Calculated properties

1. Hf2TeSe in P-6m2: BEEF-vdW E_f -0.73 eV per atom
2. TlFeCl6 in R-3: LDA (remark: doubtful: it includes the strain energy of another functional's geometry) E_f -0.81 eV per atom
3. K5PtAuO2 in P4/mmm: AM05 E_f -0.74 eV per atom
4. CoNiB2 in Pmc21: PBEsol E_f -0.38 eV per atom